The 11 non-hydroxyl O atoms (those within 4 Å of the defect) at interstitial H (charge -1; as a hydroxyl; nearest metals In at 2.3 Å, Ga at 2.5 Å, In at 2.5 Å, Ga at 2.8 Å and Zn at 3.0 Å) in melt-quenched amorphous InGaZnO4 (quench rate 3 K/ps) was studied in DFT-r2SCAN (remark: not checked against measurements; a learned potential made the glass; metals trap two of the electrons, and in HSE06 such forms are almost never as stable as charge +1; without the cell's charged background, about 0.2 eV higher per unit of positive charge), where its average initial-state O 1s core-level binding energy shift relative to the same atoms in the defect-free structure equals 0.13 eV.